## decomposition of surface-bound CH₃CH₂CH₃ to surface-bound CH₃CH₂CH₂ and hydrogen adatom on Ru(101̄1)
harmonic transition-state theory on r2SCAN+rVV10//rev-vdW-DF2 results
remark: the same calculation in rev-vdW-DF2 missed its lab check on barriers
log10 of the forward rate constant in s⁻¹ (200 °C): 7.7
log10 of the forward rate constant in s⁻¹ (300 °C): 8.4
log10 of the forward rate constant in s⁻¹ (400 °C): 9.0
log10 of the backward rate constant in s⁻¹ (300 °C, per site at unit coverages): 2.4
log10 of the reaction probability per collision from the gas (300 °C): -1.7

## the reaction Al(acac)(CH3)* → Al(acac)* + CH3* on Mo(111), acac: acetylacetonate
harmonic transition-state theory on optB88-vdW//rev-vdW-DF2 results
remark: the same calculation in rev-vdW-DF2 missed its lab check on barriers
log10 of the forward rate constant in s⁻¹ (200 °C): 6.3
log10 of the forward rate constant in s⁻¹ (300 °C): 7.4
log10 of the forward rate constant in s⁻¹ (400 °C): 8.2
log10 of the backward rate constant in s⁻¹ (300 °C, per site at unit coverages): 8.4